Calculations on Au_Si–Bi_Si in Si (charge -1, spin 1/2, about C1 symmetry, nucleus: Si with 4 Si at 2.36 to 2.37 Å, 3.81 Å from the atom with the most spin, mean of 2 alike) with PBEsol on HSE06 geometries yield an atomic spin population (Voronoi partitioning) of 0.028 electrons.

Calculations on O_P–Te_P in gallium phosphide GaP (charge +1, spin 1/2, about C1 symmetry, nucleus: P with 4 Ga at 2.32 to 2.37 Å, 2.37 Å from the atom with the most spin) with DD-PBE0 on HSE06 geometries (remark: this charge is never the stable one) yield an atomic spin population (Voronoi partitioning) of 0.054 electrons.

With DD-PBE0 on HSE06 geometries, we obtain for Cl_O–Si_Al in sapphire (Al₂O₃) (charge +1, spin 1/2, about C1 symmetry, nucleus: Cl with 3 Al at 2.12 to 2.23 Å and 1 Si at 2.38 Å, part of the defect, 2.38 Å from the atom with the most spin) (remark: this charge is never the stable one) an atomic spin population (Voronoi partitioning) of 0.105 electrons.

With DD-PBE0 on HSE06 geometries, we obtain for Tc_Si in 4H-CSi (4H polytype, charge 0, spin 1/2, on the quasi-cubic site of Si, about C1 symmetry, nucleus: Si with 4 C at 1.87 to 1.89 Å, 3.1 Å from the atom with the most spin) an atomic spin population (Voronoi partitioning) of 0.009 electrons.

Calculations on Ni_Si in sinoite (N₂OSi₂) (charge +1, spin 5/2, about C1 symmetry, nucleus: Si with 1 O at 1.61 Å and 3 N at 1.71 to 1.74 Å, 3.09 Å from the atom with the most spin, mean of 2 alike) with HSE06 hybrid DFT yield an atomic spin population (Voronoi partitioning) of 0.005 electrons, a s contribution to the site's PAW-sphere spin magnetisation of -0.003 electrons, a p-orbital spin population in the atom's PAW sphere of -0.005 electrons and a d contribution to the site's PAW-sphere spin magnetisation of 0.006 electrons.

Calculations on Lu_Hf in polar orthorhombic HfO₂ (#29) (charge +1, spin 1, about C1 symmetry, nucleus: Hf with 7 O at 2.02 to 2.18 Å, 3.13 Å from the atom with the most spin) with PBEsol on HSE06 geometries (remark: a lower, rearranged state exists; the electron may be partly the host's own) yield an atomic spin population (Voronoi partitioning) of -0.015 electrons.

With HSE06 hybrid DFT, we obtain for Hf_La–Hf_La in hexagonal La₂O₃ (charge +1, spin 1/2, about C1 symmetry, nucleus: Hf with 5 O at 2.02 to 2.12 Å, part of the defect and with the most spin) (remark: this charge is never the stable one) an atomic spin population (Voronoi partitioning) of 0.128 electrons, a s contribution to the site's PAW-sphere spin magnetisation of 0.001 electrons, a p-orbital spin population in the atom's PAW sphere of 0.003 electrons and a d contribution to the site's PAW-sphere spin magnetisation of 0.060 electrons.

Calculations on Cl_O–V_O in monoclinic O₂Zr (#14) (charge 0, spin 1/2, on the O site with 3 Zr at a mean 2.09 Å and the O site with 3 Zr at a mean 2.09 Å, about C1 symmetry, nucleus: Zr with 6 O at 2.03 to 2.32 Å, 4.01 Å from the atom with the most spin) with PBEsol on HSE06 geometries yield an atomic spin population (Voronoi partitioning) of -0.015 electrons.

With DD-PBE0 on HSE06 geometries, we obtain for Al on Hf's site next to F on O's site in HfZrO4 (Pc) (polar orthorhombic phase, Hf and Zr in alternate (001) planes, charge -1, spin 1/2, on the O site with 2 Hf and 1 Zr at a mean 2.11 Å, about C1 symmetry, nucleus: Hf with 7 O at 2.06 to 2.33 Å, 3.26 Å from the atom with the most spin) an atomic spin population (Voronoi partitioning) of 0.078 electrons.

Calculations on La on Zr's site next to a vacancy of O in ZrSiO4 (I41/amd) (charge 0, spin 1/2, about Cs symmetry, nucleus: La with 7 O at 2.31 to 2.45 Å, part of the defect, 3.62 Å from the atom with the most spin) with HSE06 hybrid DFT (remark: this charge is never the stable one) yield an atomic spin population (Voronoi partitioning) of 0.075 electrons, a s contribution to the site's PAW-sphere spin magnetisation of 0.003 electrons, a p-orbital spin population in the atom's PAW sphere of 0.011 electrons, a d contribution to the site's PAW-sphere spin magnetisation of 0.011 electrons and a f-projected spin magnetization within the atom's PAW sphere of 0.003 electrons.

With r2SCAN on HSE06 geometries, we obtain for a substitutional vanadium atom in diamond (C) (charge 0, spin 1/2, about D2d symmetry, nucleus: C with 4 C at 1.53 to 1.55 Å, 3.92 Å from the atom with the most spin, mean of 4 alike) an atomic spin population (Voronoi partitioning) of -0.001 electrons.

With PBEsol on HSE06 geometries, we obtain for Irᵢ in beta-N₄Si₃ (charge +1, spin 1, about S6 symmetry, nucleus: Si with 4 N at 1.72 to 1.76 Å, 3.47 Å from the atom with the most spin, mean of 6 alike) an atomic spin population (Voronoi partitioning) of 0.004 electrons.

With HSE06 hybrid DFT, we obtain for F_O–Ti_Hf in hafnon (HfO₄Si) (charge -1, spin 1, about Cs symmetry, nucleus: F with 1 Si at 1.65 Å and 1 Hf at 2.24 Å, part of the defect, 2.75 Å from the atom with the most spin) an atomic spin population (Voronoi partitioning) of 0.034 electrons, a s contribution to the site's PAW-sphere spin magnetisation of 0.003 electrons and a p-orbital spin population in the atom's PAW sphere of 0.006 electrons.

With HSE06 hybrid DFT, we obtain for Pt_Ge in Ge (at the measured lattice, charge +1, spin 1/2, about C3v symmetry, nucleus: Ge with 1 Pt at 2.41 Å and 3 Ge at 2.46 Å, 2.41 Å from the atom with the most spin) (remark: sensitive to the k-mesh) an atomic spin population (Voronoi partitioning) of 0.202 electrons, a s contribution to the site's PAW-sphere spin magnetisation of 0.020 electrons and a p-orbital spin population in the atom's PAW sphere of 0.097 electrons.

With HSE06 hybrid DFT, we obtain for N_O–Zn_Sn in rutile O₂Sn (#136) (charge 0, spin 1/2, about C1 symmetry, nucleus: Sn with 5 O at 2.03 to 2.08 Å and 1 N at 2.17 Å, 2.17 Å from the atom with the most spin) an atomic spin population (Voronoi partitioning) of -0.003 electrons, a s contribution to the site's PAW-sphere spin magnetisation of -0.006 electrons, a p-orbital spin population in the atom's PAW sphere of -0.005 electrons, a d contribution to the site's PAW-sphere spin magnetisation of 0.001 electrons and a f-projected spin magnetization within the atom's PAW sphere of 0.003 electrons.

Calculations on Au_Ga in gallium arsenide GaAs (charge 0, spin 1, about C3v symmetry, nucleus: As with 4 Ga at 2.45 to 2.47 Å, 6.19 Å from the atom with the most spin, mean of 6 alike) with HSE06 hybrid DFT (remark: the ground state is unsure; sensitive to the k-mesh) yield an atomic spin population (Voronoi partitioning) of 0.042 electrons, a s contribution to the site's PAW-sphere spin magnetisation of 0.001 electrons and a p-orbital spin population in the atom's PAW sphere of 0.025 electrons.

With HSE06 hybrid DFT, we obtain for Fe_Ga–O_N in gallium nitride GaN (charge 0, spin 2, about Cs symmetry, nucleus: Fe with 3 N at 1.98 to 2.07 Å and 1 O at 2.20 Å, part of the defect and with the most spin) an atomic spin population (Voronoi partitioning) of 3.651 electrons, a s contribution to the site's PAW-sphere spin magnetisation of 0.028 electrons, a p-orbital spin population in the atom's PAW sphere of 0.058 electrons and a d contribution to the site's PAW-sphere spin magnetisation of 3.461 electrons.

With HSE06 hybrid DFT, we obtain for Co_Ti in anatase O₂Ti (charge 0, spin 1/2, about C2v symmetry, nucleus: Ti with 6 O at 1.94 to 1.96 Å, 3.74 Å from the atom with the most spin, mean of 2 alike) (remark: a lower, rearranged state exists) an atomic spin population (Voronoi partitioning) of 0.004 electrons, a s contribution to the site's PAW-sphere spin magnetisation of 0.001 electrons, a p-orbital spin population in the atom's PAW sphere of 0.001 electrons and a d contribution to the site's PAW-sphere spin magnetisation of 0.003 electrons.

With PBEsol on HSE06 geometries, we obtain for Ti_Al–Zr_Al in aluminum nitride AlN (charge 0, spin 1, about Cs symmetry, nucleus: Zr with 5 N at 2.03 to 2.70 Å, part of the defect, 2.81 Å from the atom with the most spin) (remark: the ground state is unsure) an atomic spin population (Voronoi partitioning) of 0.434 electrons.